First-principles data

formula  space group  system  theory  remark  result
Cu₂HgSiS₄  Pc  -  PET-OMat-S (machine-learned potential)  -  formation energy -0.38 eV per atom
InGaAl2Sb4  I-4  -  HSE06  -  calculated band gap 1.27 eV
ZrTi₃N₂  Imma  external pressure of 2 GPa  PET-OMat-S (machine-learned potential)  without LO-TO splitting  highest zone-center phonon 613 cm⁻¹
L12 Ni₃In  -  -2.4% [001] uniaxial strain  r²SCAN+SOC  -  density of states within about 0.2 eV of the Fermi level 0.722 states/eV per atom; largest spin moment on one atom 0.359 μB; largest orbital moment on one atom, in size 0.025 μB
NaLi₂MoF₆  R3̄  +3% [0001] uniaxial strain  HSE06  -  largest spin moment on one atom 2.016 μB; energy relative to the unstrained cell 2.691 meV/atom; uniaxial stress, positive in tension 2.418 GPa
Sn₂PbSi₅  Cmm2  -  r2SCAN  -  density 4.741 g/cm³; mean distance to the nearest neighbour 2.491 Å; lattice constant a 8.251 Å; lattice constant b 8.368 Å; lattice constant c 5.936 Å; mean distance from the Pb site to its 4 nearest neighbours 2.697 Å
Pt₃TeS₂Se₃  Cm  -3% strain along [010], no Poisson relaxation  r²SCAN+D3(BJ)  without LO-TO splitting  highest zone-center phonon 327 cm⁻¹
Cd₂C₃  C2/m  with the lattice vectors of Mg₂C₃  r2SCAN  -  mean distance to the nearest neighbour 1.687 Å; mean distance from the Cd site to its 6 nearest neighbours 2.369 Å